Within DFT-r2SCAN, GeO4Si (Cmmm, #65) is found to have an energy of formation of -2.36 eV per atom. Within PBE+U, La8Co4O17 (C2) is found to have an energy of formation of -3.04 eV per atom. AlB2-type titanium diboride was studied in DFT-r2SCAN, where its energy of formation equals -1.12 eV per atom. In the lab, TiB2 (P6/mmm) shows a formation enthalpy of -324.1 kJ/mol (hexagonal). Within DFT-PBEsol, Re2TeMoO12 (P4mm) is found to have an energy of formation of -1.48 eV per atom.